Calculated properties

| formula | system | method | result |
|---|---|---|---|
| Ag | (110) surface plane, 10.0 Å film | r2SCAN | D(E_F) 0.237 states/eV per atom |
| Co | slab model of the (111) surface, about 10 Å thick, with Pd for the outermost Co | vdW-DF | D(E_F) 1.034 states/eV per atom; spin polarisation of the electronic states near the Fermi level -66.27 %; maximum spin magnetic moment on a single atom 1.730 Bohr magnetons |